DFT results

Q: What does r2SCAN+rVV10 give for Mg and Ti co-doped wurtzite GaN (16.7% and 16.7% of cation sites, respectively) ((0001) film, 0% biaxial strain, one Ga32Mg8Ti8N48 SQS, single-domain) (remark: not checked against measurements)?
A: The piezoelectric constant e33 is 1.15 C/m², the piezoelectric constant e31 is -0.44 C/m², the piezoelectric constant e15 is -0.24 C/m² and the piezoelectric constant e31,f of a clamped film is -0.88 C/m².

Q: What does ωB97M-V without VV10//ωB97X-D3(BJ) give for gaseous AlCl(AsH3) (name: (arsine)chloroaluminium) (remark: not checked against measurements)?
A: The mean static electronic polarizability is 13.7 Å³.

Q: What does DFT (PBEsol) give for Ga-doped rutile TiO2 with 2 Ga replacing Ti and 2 interstitial H per 8 formula units (lowest-energy arrangement identified, zero stress, space group P1, ideal rutile cell setting with a ≤ b) (remark: the same calculation in r2SCAN+rVV10 missed its lab check; undoped rutile TiO2 comes out much too soft)?
A: The soft-mode frequency along a is 90 cm-1, the soft-mode frequency along b is 103 cm-1, the soft-mode frequency along c is 110 cm-1, the soft-mode share of the ionic permittivity along a is 0.14, the soft-mode share of the ionic permittivity along b is 0.28 and the soft-mode share of the ionic permittivity along c is 0.37.

Task: estimate the LAK on r2SCAN geometries result for a Zn atom (bonded to 4 O; 3.64 Å from the defect) at interstitial H (charge +1; as a hydroxyl; nearest metals Ga at 2.4 Å, In at 2.4 Å, In at 2.7 Å, Zn at 2.8 Å and Zn at 3.0 Å) in amorphous InGaZnO_x (In/Ga/Zn molar ratio 2/1/2) (remark: such values missed their lab check; a learned potential made the glass).
Answer: quadrupole coupling C_Q of ⁶⁷Zn -19.0 MHz

Q: What does transition-state theory on optB88-vdW//r2SCAN+rVV10 give for the reaction Ru(tmm)(CO)3 → Ru(tmm)(CO)2* + CO* (Ru(tmm)(CO)3 = tricarbonyl(trimethylenemethane)ruthenium) at a full inhibitor layer of 1,3-dimethylimidazol-2-ylidene (bound by IMe → C5H7N2* + ½ H2; 3.8 per nm²) on bare Ru(0001) surface (1.57 nm² supercell, gas pressure 10 Pa) (remark: not checked against measurements; from a constrained structure, not a true saddle; with estimated vibrations)?
A: The log10 of the rate constant of the reaction from the adsorbed state in s⁻¹ (250 °C) is -29.1.

Task: estimate the HSE06 hybrid DFT result for O vacancy close to the Si(001)/HfO2 interface (in a-HfO2 at a distance of 6.5 Å from interface 1, where the upper Si(001) surface meets HfO2, at a position bonded to 3 Hf) (remark: one site in one model; one charge is only metastable; this method missed its lab check).
Answer: vertical level above valence band of Si (charge 0 to +1) 0.44 eV, relaxation energy after the vertical transition (charge 0 to +1) 0.92 eV and mass-weighted displacement ΔQ between the charge states (+1/0) 4.0 amu^½ Å

Task: estimate the r2SCAN+rVV10//rev-vdW-DF2 result for the (110) face of ScSi (scandium monosilicide) [Cmcm, No. 63] (outer planes as cut: Si/Si/Sc/Sc at depths of 0.0/0.6/1.6/2.7 Å, axes: 4.0 × 9.9 × 3.7 Å) (remark: not checked against measurements).
Answer: surface energy (at mid-range chemical potentials) 2.1 J/m²

Q: What does HSE06 (partly with r2SCAN force constants) + T-matrix and Boltzmann transport give for a Cd-on-Ga substitution in cubic gallium arsenide (q = -1, defect density 1×10²⁰ cm⁻³, without phonon-carrier scattering) (remark: the same calculation in r2SCAN missed its lab check on dopants that give free carriers; the defect's scattering is probably a little low)?
A: The lattice thermal conductivity at 200 K is 41.5 W/(m K), the lattice thermal conductivity at 400 K is 22.4 W/(m K) and the lattice thermal conductivity at 600 K is 15.4 W/(m K).

Task: estimate the r2SCAN+rVV10 on rescaled rev-vdW-DF2 geometries result for Ti_Cu in CuAl2(001) (θ phase, Al-terminated, site depth 1.0 Å) (remark: the same calculation in rev-vdW-DF2 missed its lab check on pure metals).
Answer: substitution energy (Ti taken from solid Ti, Cu returned to solid Cu) 0.71 eV and segregation energy (from the like site 3.5 Å deep, negative if this site is favored) -0.82 eV

Task: estimate the LC-ωPBE-D3(BJ)/SMD//B3LYP-D4 with no outer waters result for the aqueous equilibrium [CeF5]²⁻ + F⁻ ⇌ [CeF6]³⁻ (remark: the same calculation in ωB97M-V/SMD missed its lab check; the method's mean absolute error on like measurements is 8.8 log units).
Answer: log10 of the binding constant at 25 °C 4.4

Q: What does HSE06 ΔSCF give for a Si atom (bonded to 1 H at 1.47 Å and 3 Si at 2.27 to 2.31 Å; 1.0 Å into the Si from the Si/SiO2 interface at the channel's upper face) in a stack of HfO2/SiO2/Si(001) structure with nitridation of the SiO2 layer (remark: atoms' shifts narrowly missed their lab check; one small model of the interface; the frozen core made Si's shifts 12% too large in test molecules)?
A: The core-level Si 2p binding-energy shift (relative to the mean line inside the Si) is -0.30 eV.

Task: estimate the r2SCAN+rVV10 result for the etch step *OH + *OH → *O + H2O(g) (H2O forming from OH and a neighbouring OH; once the site has reacted with 2 HCl) on adsorbate-free wurtzite ZnO(10-10) (lateral cell area of 1.34 nm²) (remark: not checked against measurements; the initial surface may have a lower form).
Answer: reaction energy (to the separated products) 2.33 eV and reaction energy (to the adsorbed products, before desorption) 1.04 eV